## supported 4-atom Pd cluster on hydroxylated m-HfO2(-111) bearing 2.3 terminal and 2.3 bridging OH groups per square nanometre, lowest form found, unreacted with the surface
r2SCAN+rVV10 results
remark: this method missed its lab check; may include a change of the surface itself
binding energy per atom against isolated adatoms (positive if bound): 0.12 eV
energy to detach one atom as an isolated adatom: 0.93 eV
binding energy per atom against free atoms (positive if bound): 2.85 eV
energy to split into adsorbed clusters of 2 and 2 atoms: 1.17 eV

## aqueous cleavage of the Si-O bond of Si(C(CH3)3)(OH)2-OSiH3 (a cluster model of a low-k film or a silane's monolayer) by water (helped by H3PO4), 3 further explicit waters, etchant at 1 mol/L, associative path
PBE0-D3(BJ)/SMD//B3LYP-D4 results
remark: this method missed its lab check; the change with temperature is unreliable
log10 of the Eyring rate per bond in s⁻¹ (80 °C, 1 mol/L of etchant): -6.4
log10 of the Eyring rate per bond in s⁻¹ (160 °C, 1 mol/L of etchant): -4.9

## the aqueous cleavage of the Si-Ge bond of Si(GeH3)(OH)2-GeH3 (a cluster model of SiGe) by water, 4 further explicit waters, in pure water, associative path
ωB97M-V/C-PCM//B3LYP-D4 results
remark: this method missed its lab check; ωB97M-V's barriers for Ge and SiGe are far above those from measured etch rates
Gibbs energy barrier at 25 °C (largest rise from the reactants or any minimum reached first): 74.6 kJ/mol
log10 of the Eyring rate per bond in s⁻¹ (25 °C, in pure water): -0.3

## cubic Y2O3 (space group Ia-3), Ca on Y's site next to Zr on Y's site, in its lowest form at each charge
DD-r2SCAN results
remark: not checked against measurements
transition level above valence band (+1/0): 1.13 eV
pressure coefficient of the transition level's height above the valence band (+1/0): -9 meV/GPa
pressure coefficient of the transition level's depth below the conduction band (+1/0): 38 meV/GPa

## 4H-carborundum (space group P63mc), Cr-on-C substitution, 4H polytype, quasi-cubic (k) C site, neutral, 2 unpaired electrons, Cr relaxed off the site, like an interstitial beside a vacancy, averaged over directions
PBEsol (partly with r2SCAN force constants) + T-matrix and Boltzmann transport results
remark: the same calculation in r2SCAN missed its lab check; leaves out scattering by the defect's spin or reorientation; from a small supercell, whose images affect the defect strongly
lattice thermal conductivity at 300 K (1e17 defects/cm³): 422 W/(m K)
lattice thermal conductivity at 300 K (1e18 defects/cm³): 400 W/(m K)
lattice thermal conductivity at 300 K (1e19 defects/cm³): 298 W/(m K)
lattice thermal conductivity at 300 K (1e20 defects/cm³): 149 W/(m K)

## manganese cluster (n = 5) on a bare theta-phase TaN(0001) substrate with an tantalum-terminated surface, lowest form found, unreacted with the surface
RPBE results
remark: the same calculation in r2SCAN+rVV10 missed its lab check; a larger cell may hold a lower, longer shape
binding energy per atom against isolated adatoms (positive if bound): 0.14 eV
energy to detach one atom as an isolated adatom: 0.16 eV
binding energy per atom against free atoms (positive if bound): 3.16 eV
energy to split into adsorbed clusters of 3 and 2 atoms: 0.38 eV

## β-Si3N4(0001) with 6.0 NH2 and 6.0 NH per nm², reaction N-H* + Cu(hfac)(vtms) → N-Cu(vtms)* + Hhfac (first ligand exchange; vtms = vinyltrimethylsilane), 1.50 nm² cell
r2SCAN+rVV10 results
zero-point correction to the adsorption energy before reaction: -0.01 eV
zero-point correction to the reaction energy (from the separated reactants to the separated products): -0.02 eV

## Cu diffusion along the Σ7 (0001) twist grain boundary in hcp Ru
r²SCAN results
remark: this method missed its lab check
energy of the substitutional Cu above the most stable state of Cu there: 0.00 eV
energy of the pair of substitutional Cu and a vacancy on Ru sites above the most stable state of Cu there: 1.79 eV

## second saddle point on the aqueous HF2⁻ cleavage path of the Ge-Ge bond of Ge(GeH3)(OH)2-GeH3 (cluster model of germanium), 6 further explicit waters, etchant at 1 mol/L, associative path; at this point: Ge-Ge breaks
ωB97M-V/SMD//B3LYP-D4 results
Ge-Ge Wiberg bond order (bond to the leaving group): 0.10
intrinsic atomic orbital charge on the central Ge: 1.36 e
intrinsic atomic orbital charge on the leaving Ge: -0.34 e

## amorphous Ta2O5 surface with OH at an areal density of 4.7 nm⁻², Ta atom (in Cl3Ta; bonded to 3 Cl, and to 3 O of the surface) of the adsorbed product of the step O-H* + O-TaCl4* → (O)2TaCl3* + HCl (earlier: TaCl5 binds at O-H and loses Cl as HCl), coverage 0.79 per nm²
HSE06 ΔSCF on r2SCAN+rVV10 geometries results
remark: its lab check passed, but had no case like this; one small patch, and a learned potential made the glass; the surface is metastable, as it has a lower form; its calibration, in a metal, may not carry over; the product may have lower forms; less sure for a transition metal in a compound
core-level Ta 4f7/2 binding energy (from the vacuum level of the adsorbate-free surface, calibrated to one measured line): 30.70 eV

## uncovered (110) face of tantalum, surface Ta atom (bonded to 10 Ta, and to C and O of the adsorbate; 0.1 Å above the adsorbate-free surface's top heavy atom; one of 3 alike) beside reacted CO2 (split into CO (on Ta) and O (on Ta)), coverage 0.81 per nm²
RPBE ΔSCF on r2SCAN+rVV10 geometries results
remark: other products may be lower
core-level Ta 4f7/2 binding energy (from the Fermi level, calibrated to one measured line): 22.21 eV
core-level Ta 4f7/2 binding-energy shift (relative to the substrate's own line): 0.64 eV

## tetragonal Ti2CN (space group I41/amd), migration of the Nb_Ti–Vac_Ti pair, an ordered alloy
PBEsol on r2SCAN geometries results
remark: not checked against measurements
solute-vacancy binding energy (positive if they attract): 0.22 eV